Sr4Pt2AuZn (P-6m2, hexagonal) was studied in BLYP, where its density of states within about 0.4 eV of the Fermi level equals 0.525 states/eV per atom.
CuCo2Sn (P4/mmm, tetragonal) was studied in BLYP (remark: doubtful: it includes the strain energy of another functional's geometry), where its energy of formation equals 0.4 eV per atom.
NiPtAu2Ag4 (Pc) (2 + 2 superlattice) was studied in MACE-MPA-0 (machine-learned potential), where its bulk modulus equals 113 GPa.
Within DFT-PBEsol, CsKAu2Cl8 (C2, monoclinic) (m/n superlattice, m = 1, n = 1) (remark: doubtful) is found to have a hole mass (harmonic mean over directions) of 3.384 m_e.